Task: estimate the MS-PBEl result for PtS4Se2Sn2 (space group Cm) (remark: doubtful: it includes the strain energy of another functional's geometry).
Answer: E_f -0.33 eV atom⁻¹

Task: estimate the DFT-PBEsol result for a thin film exposing the (100) face of GeNi5 (thickness: approx. 11 Å).
Answer: a-axis lattice constant 3.549 Å, b lattice parameter 4.937 Å, mean distance to the closest neighbouring atom 2.402 Å and vertical distance between the top and bottom atoms 9.613 Å

Q: What does PET-OMat-S (machine-learned potential) give for a Li_Ag center in Ag3Sn (space group Pm-3m) (1 of 24 replaced)?
A: The substitution energy is -0.77 eV.

Q: What does DFT-r2SCAN give for the (110) surface of RuRhAlSi (space group F-43m) (8.3 Å film)?
A: The mean distance to the closest neighbouring atom is 2.486 Å, the film thickness (nucleus to nucleus) is 6.529 Å and the smallest interatomic separation is 2.433 Å.

Task: estimate the DFT-HSE06 result for NiV(110) surface (space group P4/mmm) (10.6 Å slab) (remark: doubtful: it includes the strain energy of another functional's geometry).
Answer: E_surf 2.86 J m-2

Task: estimate the r2SCAN+D4 result for In2SbTe(110) surface (space group P4/mmm) (12.2 Å slab).
Answer: work function φ 4.44 eV

Q: What does BEEF-vdW give for Ir3NiSi2 (space group Pmc21)?
A: The electronic DOS in a window of about ±0.4 eV centered on the Fermi energy is 0.612 states/eV per atom.

Task: estimate the DFT-HSE06 result for HgSe2Zn(100) surface (space group Pna2_1) (3.6 Å slab).
Answer: mean distance to the closest neighbouring atom 2.445 Å, film thickness (nucleus to nucleus) 1.926 Å and smallest interatomic separation 2.396 Å

Q: What does DFT (LDA) give for FeSiTa(100) surface (space group Pnma) (12.2 Å slab) (remark: doubtful: the result may owe much to the strain of another method's geometry)?
A: The electronic DOS in a window of about ±0.2 eV centered on the Fermi energy is 0.807 states/eV per atom, the spin polarisation in the vicinity of the Fermi level is -16.21 % and the maximum local spin moment is 2.011 Bohr magnetons.

Task: estimate the r2SCAN+SOC result for NbSbTi2(110) surface (space group P4/mmm) (12.2 Å slab).
Answer: electronic DOS in a window of about ±0.2 eV centered on the Fermi energy 0.819 states/eV per atom

Task: estimate the DFT-PBEsol result for RhW(101) surface (space group P4/mmm) (8.9 Å slab).
Answer: E_surf 2.96 J m-2

Q: What does DFT-PBEsol give for GaMg2Ti (space group P4/mmm)?
A: The electronic DOS in a window of about ±0.4 eV centered on the Fermi energy is 0.562 states/eV per atom.

Q: What does HSE12s give for HgS2Zr(11-20) surface (space group R-3m) (7.2 Å slab)?
A: The computed minimum direct band gap is 1.098 eV.

Task: estimate the vdW-DF-cx result for a V_Ag^{×} center in AgAl7La2 (space group P4mm) (supercell size: 40 atoms).
Answer: electronic DOS in a window of about ±0.4 eV centered on the Fermi energy 0.376 states/eV per atom

Task: estimate the AM05 result for O3VZn(001) surface (space group Pnma) (5.0 Å slab) (remark: doubtful: it includes the strain energy of another functional's geometry).
Answer: E_surf 1.22 J m-2

Task: estimate the DFT-PBEsol result for Cu4InTe8Tl3 (space group C2).
Answer: mean atomic volume 30.4 Å3/atom

Task: estimate the DFT-HSE06 result for the (010) surface of Sr2AgAl (space group P21/m) (9.3 Å film) (remark: doubtful: it includes the strain energy of another functional's geometry).
Answer: E_surf 0.63 J m-2

Q: What does MACE-MPA-0 (machine-learned potential) give for a Rh_Co center in CoIrSi2Sr (space group I-4m2) (1 of 5 replaced)?
A: The substitution energy is -1.05 eV.

Task: estimate the DFT-PBEsol result for PdV(100) surface (space group Pnma) (9.2 Å slab).
Answer: work function φ 4.67 eV

Q: What does PBEsol+DMFT give for Al2Co2Ti (space group I4/mmm)?
A: The long-time d-shell moment in the paramagnet (maximum over sites) is 0.662 Bohr magnetons and the largest instantaneous d-shell magnetic moment is 1.664 Bohr magnetons.

Q: What does r2SCAN+D3(BJ) give for a sheet of AgSCO3F3 (space group R-3) (1 layer)?
A: The effective mass of electrons is 0.82 mₑ.

Q: What does rev-vdW-DF2 give for a V_Te^{×} center in Ga2In2Se3Te (space group Cm) (pure-element reservoirs, 48-atom supercell) (remark: doubtful: it includes the strain energy of another functional's geometry)?
A: The defect formation enthalpy ΔHf is 1.83 eV.

Task: estimate the DFT-r2SCAN result for a Zn_Ge^{×} center in CaGeZn (space group P6_3/mmc) (supercell size: 24 atoms).
Answer: electronic DOS in a window of about ±0.4 eV centered on the Fermi energy 0.248 states/eV per atom

Q: What does HISS give for La2Pd2RhSn3Y(010) surface (space group Amm2) (6.5 Å slab)?
A: The computed bandgap is 0.00 eV.